First-principles data

CuPuZrS4 (Imma) by r2SCAN meta-GGA -> Zr NQCC (absolute value) 16.5 MHz, highest ν_NQR(Zr) 4.56 MHz
tetragonal AuGe2PdSr (I-4m2, tetragonal) by r2SCAN meta-GGA -> Pd NQCC (absolute value) 35.1 MHz, highest ν_NQR(Pd) 10.5 MHz, principal EFG component Vzz at the Ge site 5.44 ×10²¹ V/m², quadrupole asymmetry parameter for germanium 0.51, Ge NQCC (absolute value) 25.8 MHz, highest ν_NQR(Ge) 4.20 MHz
CaLa3Mg2 (P4/mmm) by r2SCAN meta-GGA -> Mg NQCC (absolute value) 0.421 MHz, highest ν_NQR(Mg) 0.126 MHz
ZrS2Cl2 (C2/m) by r²SCAN+rVV10 -> Cl NQCC (absolute value) 14.1 MHz, highest ν_NQR(Cl) 8.09 MHz
rhombohedral AsIn6O12 (R-3, rhombohedral) by r2SCAN meta-GGA -> As NQCC (absolute value) 5.56 MHz, highest ν_NQR(As) 2.78 MHz
tetragonal BaCoMg30O32 (P4/mmm, tetragonal) by r²SCAN+U -> Co NQCC (absolute value) 130 MHz, highest ν_NQR(Co) 27.7 MHz
Y2CBr2 (P-3m1) by r²SCAN+rVV10 -> Br NQCC (absolute value) 33.4 MHz, highest ν_NQR(Br) 16.7 MHz
orthorhombic BrHORa (Pnma, orthorhombic) by r2SCAN meta-GGA -> Br NQCC (absolute value) 19.6 MHz, highest ν_NQR(Br) 11.2 MHz